First-principles data

1. an isolated pair of neutral Ca and Zn atoms, lowest electronic state found, relative to the separate atoms: scalar-relativistic Hartree-Fock (remark: not checked against measurements) interatomic potential at 0.5 Å 1120.1 eV, interatomic potential at 0.6 Å 589.2 eV, interatomic potential at 0.7 Å 336.7 eV, interatomic potential at 0.8 Å 207.9 eV, interatomic potential at 0.9 Å 135.5 eV, interatomic potential at 1 Å 90.82 eV
2. isolated Li⁰–Ir⁰ atom pair, lowest-energy electronic solution found, vs. two non-interacting atoms: scalar-relativistic PBE0 (remark: not checked against measurements) interatomic potential at 0.125 Å 9562.8 eV, interatomic potential at 0.15 Å 6795.4 eV, interatomic potential at 0.2 Å 3748.0 eV, interatomic potential at 0.25 Å 2282.4 eV, interatomic potential at 0.3 Å 1494.8 eV, interatomic potential at 0.35 Å 1022.1 eV
3. isolated Cl⁰–Ge⁰ atom pair, lowest-energy electronic solution found, vs. two non-interacting atoms: scalar-relativistic LDA (remark: not checked against measurements) interatomic potential at 0.2 Å 10178.6 eV, interatomic potential at 0.25 Å 6273.1 eV, interatomic potential at 0.3 Å 4044.8 eV, interatomic potential at 0.35 Å 2739.1 eV, interatomic potential at 0.4 Å 1941.1 eV, interatomic potential at 0.45 Å 1426.7 eV
4. isolated Na⁰–Ta⁰ atom pair, lowest-energy electronic solution found, vs. two non-interacting atoms: scalar-relativistic MP2 (remark: not checked against measurements) interatomic potential at 0.25 Å 7658.6 eV, interatomic potential at 0.3 Å 4891.9 eV, interatomic potential at 0.35 Å 3241.1 eV, interatomic potential at 0.4 Å 2238.9 eV, interatomic potential at 0.45 Å 1596.7 eV, interatomic potential at 0.5 Å 1160.3 eV
5. isolated Li⁰–Ni⁰ atom pair, lowest-energy electronic solution found, vs. two non-interacting atoms: scalar-relativistic CCSD(T) (remark: not checked against measurements) interatomic potential at 0.7 Å 59.10 eV, interatomic potential at 0.8 Å 33.81 eV, interatomic potential at 0.9 Å 19.60 eV, interatomic potential at 1.4 Å 1.522 eV, interatomic potential at 1.5 Å 0.440 eV, interatomic potential at 1.6 Å -0.339 eV
6. isolated Ag⁰–Hg⁰ atom pair, lowest-energy electronic solution found, vs. two non-interacting atoms: scalar-relativistic CCSD(T) (remark: not checked against measurements) interatomic potential at 0.9 Å 489.2 eV, interatomic potential at 1.1 Å 203.8 eV, interatomic potential at 1.2 Å 134.2 eV, interatomic potential at 1.3 Å 89.19 eV, interatomic potential at 1.4 Å 59.26 eV, interatomic potential at 1.5 Å 38.65 eV
7. isolated Mg⁰–Mn⁰ atom pair, lowest-energy electronic solution found, vs. two non-interacting atoms: scalar-relativistic Hartree-Fock (remark: not checked against measurements) interatomic potential at 2.8 Å 0.496 eV, interatomic potential at 3 Å 0.303 eV
8. an isolated pair of neutral Mg and Pb atoms, lowest electronic state found, relative to the separate atoms: scalar-relativistic CCSD(T) (remark: not checked against measurements; lacks spin-orbit coupling, which matters here) interatomic potential at 1.6 Å 12.48 eV, interatomic potential at 1.8 Å 5.855 eV, interatomic potential at 2 Å 2.411 eV, interatomic potential at 2.2 Å 0.630 eV, interatomic potential at 2.4 Å -0.234 eV, interatomic potential at 2.6 Å -0.593 eV
9. isolated Cr⁰–Cu⁰ atom pair, lowest-energy electronic solution found, vs. two non-interacting atoms: scalar-relativistic ωB97M-V (remark: not checked against measurements) interatomic potential at 1.2 Å 29.78 eV, interatomic potential at 1.3 Å 18.78 eV, interatomic potential at 1.4 Å 11.90 eV, interatomic potential at 1.5 Å 7.361 eV, interatomic potential at 1.6 Å 4.307 eV, interatomic potential at 1.8 Å 0.853 eV
10. isolated Li⁰–Hf⁰ atom pair, lowest-energy electronic solution found, vs. two non-interacting atoms: scalar-relativistic CCSD(T) (remark: not checked against measurements; lacks spin-orbit coupling, which matters here) interatomic potential at 1.3 Å 9.056 eV, interatomic potential at 1.4 Å 6.135 eV, interatomic potential at 1.5 Å 4.312 eV, interatomic potential at 1.6 Å 3.076 eV, interatomic potential at 1.8 Å 1.595 eV, interatomic potential at 2 Å 0.682 eV
11. isolated F⁰–Kr⁰ atom pair, lowest-energy electronic solution found, vs. two non-interacting atoms: scalar-relativistic PBE0 (remark: not checked against measurements) interatomic potential at 1 Å 48.80 eV, interatomic potential at 1.1 Å 29.92 eV, interatomic potential at 1.2 Å 18.81 eV, interatomic potential at 1.3 Å 12.09 eV, interatomic potential at 1.4 Å 7.838 eV, interatomic potential at 1.5 Å 5.041 eV
12. isolated He⁰–Br⁰ atom pair, lowest-energy electronic solution found, vs. two non-interacting atoms: scalar-relativistic LDA (remark: not checked against measurements) interatomic potential at 1.3 Å 5.198 eV, interatomic potential at 1.4 Å 3.545 eV, interatomic potential at 1.5 Å 2.395 eV, interatomic potential at 1.6 Å 1.597 eV, interatomic potential at 1.8 Å 0.671 eV, interatomic potential at 2 Å 0.247 eV